Compound	System	Method	Remark	Energy of the transition state with respect to the separated reactants [eV]	Transition-state energy relative to the adsorbed state [eV]	Change in transition-state energy on inhibition, inhibited minus uninhibited, most favourable site on each surface [eV]
amorphous SiO<sub>2</sub> with 4.1 OH per 100 Å² of surface	reaction O-H* + Mo(MeCp)(CO)2(NO) → O-Mo(CO)2(NO)* + MeCpH (Mo(MeCp)(CO)2(NO) = dicarbonyl(methylcyclopentadienyl)(nitrosyl)molybdenum) at a full inhibitor layer of bis(dimethylamino)dimethylsilane (bound by SiMe2(NMe2)2 + H* → SiC4H12N* + C2H7N; 2.1 per nm²), less one molecule per cell,, 1.45 nm² surface unit cell	HSE06-D3(BJ)//r²SCAN+rVV10	not checked against measurements; a higher saddle may lie on the way; an unconfirmed saddle; one patch of a glass that a learned potential made; the reference layer relaxed to a lower form; the slab has a lower form	0.94	1.79	0.39